Calculated properties

Ir(hfac)(CO)2 adsorbed on Ir(111) precovered with 4.3 C2H5 per nm² (1.61 nm² cell, hfac: hexafluoroacetylacetonate) was studied in rev-vdW-DF2, where its C-F bond length of the adsorbed species equals 1.35 Å.